1. α-cristobalite SiO2(101) terminated by 4.9 non-geminal single silanol groups per nm², reaction O-H* + Fe(iPr-amd)2 → O-Fe(iPr-amd)* + HiPr-amd (first ligand exchange; iPr-amd = N,N'-diisopropylacetamidinato), A = 1.63 nm² per surface cell: RPBE//r2SCAN+rVV10 (remark: r2SCAN+rVV10 missed its lab check on barriers) forward reaction barrier from the adsorbed state 0.39 eV, relative energy of the transition state (zero = separated reactants) 1.08 eV, reverse barrier from the adsorbed products 0.78 eV, effective energy barrier including the desorption step (largest climb from any state to any later state) 1.08 eV
2. otherwise adsorbate-free Ge(001)-(2×1), reaction SbH2* → SbH* + H* (decomposition of an adsorbed fragment; the group's H moves to a surface Ge atom that is bonded to its site, and its Sb atom bonds to a surface Ge atom that is bonded to its site) at neighbouring atoms of two dimers in one row (Ge-SbH2 and Ge-H), A = 2.56 nm² per surface cell: r2SCAN+rVV10 (remark: this method missed its lab check on barriers; a state with two lone dangling bonds may have a lower, spin-polarized form) activation energy 0.15 eV, activation energy for the back reaction 0.50 eV